Within DFT-PBEsol, the neutral V_Zr defect in NiZr3Hf3Sb2 (P31m) (27-atom cell, from the pure elements) is found to have an energy of formation of 3.14 eV.
Within DFT-HSE06, the neutral V_N defect in In2Sc6N (Fm-3m) (36-atom cell, from the pure elements) (remark: doubtful: it includes the strain energy of another functional's geometry) is found to have an energy of formation of 4.61 eV.
Within DFT-r2SCAN, the neutral B_i defect in ZnAu9Mg2 (P4/mmm) (24-atom cell, from the pure elements) is found to have an energy of formation of 1.97 eV.
The neutral N_i defect in Sc4GeSe3 (I4/mmm) (32-atom cell, from the pure elements) was studied in DFT-HSE06 (remark: doubtful: it includes the strain energy of another functional's geometry), where its energy of formation equals 0.05 eV.
Within DFT-HSE06, the neutral P_As defect in ordered NbAs0.25P0.75 (Pc) (32-atom cell, from the pure elements) (remark: doubtful: it includes the strain energy of another functional's geometry) is found to have an energy of formation of -0.62 eV.
Within SevenNet-l3i5 (machine-learned potential), the neutral V_Bi defect (site 1 of 2) in Y5SbBi4 (Immm) (30-atom cell, from the pure elements) is found to have an energy of formation of 2.50 eV.
Within DFT-r2SCAN, the neutral V_Mg defect (site 3 of 3) in CuPdMg3 (Cmcm) (30-atom cell, from the pure elements) is found to have an energy of formation of 1.61 eV.
A neutral S vacancy (next to 4 In) in MnSnIn4S8 (R3m) (28-atom cell, from the pure elements) was studied in DFT-PBEsol (remark: not the ground state), where its energy of formation equals 1.45 eV.